Computed values

According to PBEsol, ScTi4In5 (101) (No. 123) (11.9 Å thick layer) has a surface energy per unit area of 1.54 J/m². At the WC level, LaZn2As2 (10-11) (No. 164) (9.7 Å thick layer) (remark: doubtful: it includes the strain energy of another functional's geometry) shows a surface energy per unit area of 0.54 J/m². According to PBEsol, CaRh2Ge2 (100) (No. 139) (4.1 Å thick layer) has a surface energy per unit area of 1.56 J/m². At the r2SCAN level, RbAlSbH (11-20) (No. 160) (4.4 Å thick layer) shows a surface energy per unit area of 0.36 J/m². According to r2SCAN, Sr2SbBr (11-20) (No. 166) (9.5 Å thick layer) has a surface energy per unit area of 0.58 J/m². According to r2SCAN, Mg4Au3As (10-10) (No. 166) (6.7 Å thick layer) (remark: doubtful: it includes the strain energy of another functional's geometry) has a surface energy per unit area of 0.80 J/m². At the PET-OMat-S (machine-learned potential) level, La6CuSe5 (010) (No. 12) (6.4 Å thick layer) shows a surface energy per unit area of 0.80 J/m². According to HSE06, the (110) surface of Ti2Pd3Ag (P4/mmm) (8.0 Å film) (remark: doubtful: it includes the strain energy of another functional's geometry) has a surface energy per unit area of 1.59 J/m². According to SevenNet-0 (machine-learned potential), NaLiZnSe2 (010) (No. 12) (6.1 Å thick layer) has a surface energy per unit area of 0.41 J/m². At the OFR2 level, Nb2Ni2GeSi (110) (No. 26) (9.8 Å thick layer) (remark: doubtful: it includes the strain energy of another functional's geometry) shows a surface energy per unit area of 2.64 J/m². At the r2SCAN level, MnAl3 (100) (No. 136) (12.4 Å thick layer) shows a surface energy per unit area of 1.63 J/m². At the vdW-DF2 level, BeZn3S4 (100) (No. 121) (10.5 Å thick layer) (remark: doubtful: it includes the strain energy of another functional's geometry) shows a surface energy per unit area of 1.25 J/m².